Calculated properties

the reaction CH3C(C)CHC(CH3)CHO* + O* → CH3C(C)CHC(CH3)CO* + OH* on Ru(0001) by rev-vdW-DF2 (remark: not checked against measurements) -> surface reaction energy ΔE, each adsorbate in its own cell 0.04 eV
elementary step NH$_{3}$* → NH$_{2}$* + H* on Mo(110) precovered with 1.7 cyclopentadienyl groups per nm², 1.75 nm² of surface per periodic cell by rev-vdW-DF2 (remark: not checked against measurements) -> surface reaction energy ΔE, each adsorbate in its own cell -0.92 eV
bare Cu(111), reaction SiH2Cl* → SiH2* + Cl* (further dissociation; following SiH2Cl2 → SiH2Cl* + Cl*; the grafted Si is bonded to three Cu of the surface), 0.88 nm² cell by r2SCAN+rVV10 (remark: not checked against measurements) -> energy of reaction 0.00 eV
OH-terminated amorphous SiO$_{2}$ (4.1 OH nm⁻²), reaction [CHO2]* + Mo(CO)6 → [CHO2]Mo(CO)5* + CO at a full inhibitor layer of HCOOH (bound by HCOOH + OH* → CHO2* + H2O; 4.1 per nm²), less one molecule per cell,, cell footprint 1.45 nm² by r2SCAN+rVV10 (remark: not checked against measurements; one patch of a glass that a learned potential made; the slab has a lower form) -> ΔE, separated reactants → adsorbed products 0.11 eV, net reaction energy with reactants and products at infinite separation 0.26 eV